Simulation summary

formula, system, theory, remark, initial-state contribution to the O 1s binding energy shift from the average over O atoms in the defect-free film [eV], defect-induced initial-state shift in the O 1s binding energy of the same atom [eV]
reduced-density amorphous InGaZnO₄ (ρ = 5.53 g cm⁻³), "O atom (bonded to 1 In, 1 Ga and 1 Zn; 2.55 Å from the defect) at an O vacancy holding two H (charge 0; as two H on metals; the missing O was bonded to 2 In and 2 Zn; nearest metals In at 2.0 Å, Zn at 2.2 Å, In at 2.3 Å, Zn at 2.5 Å and Zn at 3.5 Å)", DFT-r2SCAN, not checked against measurements; a learned potential made the glass; with the core hole its sign may differ, 0.00, -0.12